Calculated properties

[DFT-r2SCAN] CuHf6As2 (P-62m, hexagonal): shear modulus = 78.4 GPa, Young's modulus = 199 GPa, Poisson ratio = 0.27, density = 12.5 g/cm³, hydrostatic bulk modulus = 141 GPa, universal anisotropy index = 0.32
[DFT-r2SCAN] half-Heusler PtHoSb: shear modulus = 55.1 GPa, Young's modulus = 142 GPa, Poisson ratio = 0.29, density = 11.4 g/cm³, hydrostatic bulk modulus = 112 GPa, universal anisotropy index = 0.00
[DFT-r2SCAN] Mg4Pt7Ga6 (Im-3m): shear modulus = 48.8 GPa, Young's modulus = 131 GPa, Poisson ratio = 0.35, density = 11.4 g/cm³, hydrostatic bulk modulus = 143 GPa, universal anisotropy index = 0.05
[DFT-r2SCAN] PdSrAs (P6_3/mmc, hexagonal): shear modulus = 30.8 GPa, Young's modulus = 80.8 GPa, Poisson ratio = 0.31, density = 6.28 g/cm³, hydrostatic bulk modulus = 67.0 GPa, universal anisotropy index = 0.38
[DFT-r2SCAN] Cu4ZrYSi4 (P4/mmm, tetragonal): shear modulus = 81.2 GPa, Young's modulus = 204 GPa, Poisson ratio = 0.26, density = 6.10 g/cm³, hydrostatic bulk modulus = 139 GPa, universal anisotropy index = 0.16
[r2SCAN+U] Co2TeO3F2 (Pnma, orthorhombic): shear modulus = 43.5 GPa, Young's modulus = 111 GPa, Poisson ratio = 0.27, density = 5.47 g/cm³, hydrostatic bulk modulus = 80.1 GPa, universal anisotropy index = 0.19
[r2SCAN+rVV10] AuBiCaSe3 (P2_1/m, monoclinic): shear modulus = 21.7 GPa, Young's modulus = 57.2 GPa, Poisson ratio = 0.32, density = 7.76 g/cm³, hydrostatic bulk modulus = 51.2 GPa, universal anisotropy index = 3.7
[DFT-r2SCAN] AuNb2Ti (P4mm, tetragonal): shear modulus = 48.3 GPa, Young's modulus = 132 GPa, Poisson ratio = 0.37, density = 10.2 g/cm³, hydrostatic bulk modulus = 164 GPa, universal anisotropy index = 0.11
[DFT-r2SCAN] CuIrLa2As2O2 (P-4m2, tetragonal): shear modulus = 37.0 GPa, Young's modulus = 98.2 GPa, Poisson ratio = 0.33, density = 8.14 g/cm³, hydrostatic bulk modulus = 92.7 GPa, universal anisotropy index = 0.40
[DFT-r2SCAN] BaCa3Pt (Pm-3m): shear modulus = 14.1 GPa, Young's modulus = 36.3 GPa, Poisson ratio = 0.29, density = 3.93 g/cm³, hydrostatic bulk modulus = 28.2 GPa, universal anisotropy index = 0.08
[DFT-r2SCAN] LaY2Mg (P4/mmm): shear modulus = 20.1 GPa, Young's modulus = 50.8 GPa, Poisson ratio = 0.26, density = 4.43 g/cm³, hydrostatic bulk modulus = 35.0 GPa, universal anisotropy index = 6.5
[DFT-r2SCAN] MgCa2O3 (P-3m1, trigonal): shear modulus = 83.2 GPa, Young's modulus = 205 GPa, Poisson ratio = 0.23, density = 3.45 g/cm³, hydrostatic bulk modulus = 129 GPa, universal anisotropy index = 0.13